We ran LAK on r2SCAN geometries on an In atom (bonded to 6 O at 2.07 to 2.29 Å) in amorphous In-Ga-Zn oxide (In:Ga:Zn = 5:1:3) (defect-free, quenched sample 5) (remark: such values missed their lab check, which had only other elements; a learned potential made the glass) and found that its QCC C_Q for In-115 is -223 MHz.
We ran HSE06 (partly with r2SCAN force constants) + T-matrix and Boltzmann transport on an iron dopant on a tin site in rutile SnO2 [P42/mnm, no. 136] (q = -1, S = 5/2, n_def = 1×10²⁰ cm⁻³, without phonon–carrier scattering, orientational average) (remark: the same calculation in r2SCAN missed its lab check on dopants that give free carriers; the defect's scattering is probably a little low; leaves out scattering by the defect's spin or reorientation) and found that its lattice thermal conductivity suppression (1 − κ_L/κ_L,0) at 300 K is 8.0 % and its added lattice thermal resistivity Δ(1/κ_L) at 300 K is 1.8 m K/kW.
We ran rev-vdW-DF2 on ferromagnetic Ni(100) with subsurface interstitial O (O: 1.8 at./nm², strongest-binding site 2.15–4.3 Å deep) and found that its max. host atom displacement is 0.25 Å and its elastic strain energy stored in the host lattice is 0.81 eV.
When the reaction N-TiI3* + NH3 → N-TiI2(NH2)* + HI (co-reactant's ligand exchange; following N-H* + TiI4 → N-TiI3* + HI; the grafted Ti is bonded to one N and two NH of the surface) on TiN(111), with a full layer of NH in the places of the next N (0.93 nm² cell) is calculated with r2SCAN+rVV10 (remark: not checked against measurements; the reference surface isn't in its lowest form), the E_ads before reaction (negative = bound) is -0.76 eV, the net reaction energy including product desorption, from separated reactants to separated products is 1.26 eV, the reaction energy from separated reactants to separated products, best site found is 0.88 eV, the ΔE_rxn from the separated reactants to the adsorbed products, prior to desorption is 0.96 eV and the ΔE_des of the gaseous product is 0.30 eV.
When an ordered monolayer of the carboxylic acid C11H5F17O2 (R-COOH → RCOO* + H*, R = 1H,1H,2H,2H-perfluorodecyl, H* on a surface anion) on pristine m-ZrO2(001) (2-molecule cell, 2.48 molecules/nm²) is calculated with r2SCAN+rVV10 on rev-vdW-DF2 geometries (remark: not checked against measurements; the surface may rebuild to a lower form; includes a rearrangement of the surface), the energy change per molecule on reaction of the gas with the uncoated surface (negative if energy is released) is -3.54 eV.
When a carbon dopant on an oxygen site in A-type La2O3 (net spin moment: 1 μB for charge +5, 0 μB for charge +4, metastable defect configuration for charge +5) is calculated with HSE (remark: it has rearranged away from the named sites; one charge is never the lowest (negative U); an unsure charge correction; the host itself traps this carrier about as well), the transition level (+5/+4) above E_v is 0.54 eV and the transition level (+5/+4) below E_c is 4.70 eV.
We ran r²SCAN on a manganese dopant on a boron site in c-BN (total magnetization (μB): 4 for q = 0, 5 for q = -1) (remark: from an extrapolated curve; such barriers missed their lab check, and real ones can be far lower) and found that its height of the crossing point above the initial-state minimum in the configuration coordinate diagram, hole capture at q = -1 is 2.37 eV.
We ran r²SCAN on a Ga atom (with a share of the trapped electrons; neighbours O at 1.87, 1.94 and 1.98 Å; nearest metal In at 2.69 Å; 2.42 Å from the defect) at interstitial H (charge -1; as a hydroxyl; nearest metals Ga at 2.4 Å, Ga at 2.7 Å, Ga at 2.7 Å, Zn at 2.7 Å and Zn at 2.7 Å) in amorphous In-Ga-Zn oxide (In:Ga:Zn = 1:3:2) (remark: a learned potential made the glass; metals trap two of the electrons, and in HSE06 such forms are almost never as stable as charge +1; includes a lasting rearrangement of the glass) and found that its number of s electrons gained within the atom's sphere on introducing the defect is 0.11.
We ran r2SCAN+rVV10 on the etch step (*Ge)2(*GeH)Ge• + CH3Cl(g) → (*Ge)2(*GeH)GeCl + CH3(g) (the dangling bond taking Cl from CH3Cl) on dimerized Ge(100)-(2×1) with one terminal Ge-H bond per dimer atom (simulation cell of 1.28 nm²) (remark: this method missed its lab check on barriers; semilocal DFT tends to lower or remove radicals' barriers) and found that its E_a (from the adsorbed state) is 0.46 eV, its transition-state energy relative to the separated reactants is 0.21 eV, its E(TS) − E(adsorbed products) is 0.40 eV and its overall E_a (max. rise from any state to a later one, incl. desorption) is 0.46 eV.
When interstitial silver diffusion in fluorite CaF2 (path: the lowest for long-range travel, charge +1) is calculated with r²SCAN (remark: depends on the cell's size; an unconfirmed saddle; not checked against measurements), the ΔP_min, lowest principal value of the transition-state elastic dipole tensor less the orientational average of the ground-state one (P > 0 for expansion) is -1.2 eV, the ΔP_2 (ΔP_1 ≤ ΔP_2 ≤ ΔP_3), principal values of the saddle-point elastic dipole minus the orientation-averaged ground-state dipole, positive = expansive is 7.3 eV and the maximum eigenvalue of the elastic dipole difference P_saddle − ⟨P_gs⟩, with ⟨ ⟩ the average over orientations (positive = expansive) is 12.4 eV.
When Mg on Al's site next to Y on Al's site in α-Al2O3 [R-3c] (in its lowest form at each charge) is calculated with HSE (remark: the supercell may bias an open shell's anisotropy; its two charges lie on unlike sites or axes; not checked against measurements), the (0/-1) charge transition level above the VBM at -1.5% hydrostatic volume change is 1.133 eV, the (0/-1) charge transition level above the VBM at +1.5% hydrostatic volume change is 1.073 eV, the defect level E(0/-1) − E_v, (001) biaxial strain of -2% is 1.105 eV, the defect level E(0/-1) − E_v, (001) biaxial strain of +2% is 0.919 eV, the ε(0/-1) − E_VBM for the lowest-energy orientation under [100] uniaxial stress at -1% strain is 1.115 eV and the ε(0/-1) − E_VBM for the lowest-energy orientation under [100] uniaxial stress at +1% strain is 1.085 eV.
We ran RPBE on rescaled r2SCAN geometries on a freestanding 1.44-nm-thick (110)-oriented thin film of RuSi [Pm-3m, no. 221] (conduction along [1-10] at 300 K, 7 atomic planes thick) (remark: not checked against measurements) and found that its ballistic conductance per width G/W at -0.2 eV relative to the Fermi level is 11.0 G₀/nm, its ballistic conductance per width G/W at -0.1 eV relative to the Fermi level is 9.82 G₀/nm, its ballistic conductance per width G/W at +0.1 eV relative to the Fermi level is 8.14 G₀/nm and its ballistic conductance per width G/W at +0.2 eV relative to the Fermi level is 7.75 G₀/nm.
When an F atom (in F5W; bonded to W, and to In of the surface; one of 2 alike) of reacted WF6 (split into F5W (on In and O) and F (on In)) on adsorbate-free In2O3(111) in the bixbyite structure (coverage = 0.56/nm2) is calculated with r2SCAN ΔSCF on r2SCAN+rVV10 geometries (remark: its lab check passed, but had no case like this; other products may be lower), the E_B(F 1s) (adsorbate-free surface E_vac = 0, calibrated to one experimental line) is 691.25 eV.
When a bilayer of boron phosphide on MoSSe (S-Mo-Se from the bottom) with its upper layer shifted 5/12 of the cell's long diagonal from AbA Ab stacking (sites lettered from the bottom, anions in capitals, strained to a common lattice, AbA Bc is at 1/3) is calculated with r2SCAN+rVV10 (remark: not checked against measurements), the energy vs. the AbA Bc stacking is 9.33 meV per unit cell, the van der Waals gap (distance between facing atomic planes) is 3.519 Å and the potential step ΔV (upper minus lower vacuum) is 865.4 mV.
When a Si dangling bond (backed by two N and one O) with As in place of the Si near the interface of Si4O5N2 on Si(001) (1.9 Å into the amorphous Si4O5N2 from interface 1) is calculated with r²SCAN (remark: one site in one model; shallow levels aren't counted), the Fermi-level-independent charge state within the band gap of Si is 0.00 e.
We ran HSE06 on r2SCAN geometries on an In atom (bonded to 5 O and 1 H; to 6 O without the defect; 2.33 Å from the defect) at an O vacancy holding one H (charge +1; as H on metal; the missing O was bonded to 1 In, 2 Ga and 1 Zn; nearest metals Ga at 2.0 Å, Zn at 2.1 Å, In at 2.3 Å, Ga at 2.4 Å and Ga at 3.4 Å) in amorphous oxide with a metal composition of In:Ga:Zn = 2:3:1 (remark: such values missed their lab check, which had only other elements; a learned potential made the glass; includes a lasting rearrangement of the glass) and found that its QCC C_Q for In-115 is 354 MHz.